Calculated properties

formula & space group & system & functional & remark & density of states within about 0.4 eV of the Fermi level [states/eV per atom] \\
\hline
HfTi3Si2Ge2 & Pm & Ta substituting for Ti (site 3 of 3), 16.7% Ta & WC & doubtful: the average over energy may be far from the value at the Fermi level itself, and can even change the other way & 0.480 \\
HfZrNb$_{2}$O$_{8}$ & P422, No. 89 & neutral missing Nb atom (VNb), 24-atom supercell & GGA-PBE & - & 0.250 \\